* monoclinic CeAgCl6 (C2/m): HSE06 sizes of the largest moments within atomic spheres (Ag) 0.40 μB, sizes of the largest moments within atomic spheres (Cl) 0.13 μB